Simulation summary

With HSE, we obtain for an aluminum–tantalum defect pair (Al(Hf)–Ta(Hf)) in baddeleyite-type hafnium oxide (charge -1, spin 1/2, about C1 symmetry, nucleus: Hf with 7 O at 2.04 to 2.27 Å, 3.45 Å from the atom with the most spin) a Voronoi atomic spin population ρ of 0.006 electrons and a d-projected spin magnetization within the atom's PAW sphere of 0.006 electrons.